DD-RSH-CAM predicts that the point defect As_{i} in orthorhombic Sb2S3 has a distance between As and its nearest neighbor S in the +5 charge state of 2.16 Å, a distance between As and its nearest neighbor S in the +3 charge state of 2.19 Å, a distance between As and its nearest neighbor S in the +1 charge state of 2.22 Å, a distance between As and its nearest neighbor S in the -1 charge state of 2.18 Å and a distance between As and its nearest neighbor S in the -3 charge state of 2.25 Å.

r2SCAN+rVV10 gives As on Pb's site in galena (PbS) in Fm-3m a distance between As and its nearest neighbor S in the +1 charge state of 2.30 Å and an As displacement from the ideal lattice site, charge state +1 of 0.45 Å.